Computed values

With PBE0, we obtain for Fe$_2$Mn$_3$F$_{12}$ in P2, no. 3 a band gap by PBE0 of 3.85 eV.
Calculations on HfCuTlS$_3$ in Cmcm, no. 63 with r2SCAN meta-GGA yield a formation energy of -1.17 eV per atom.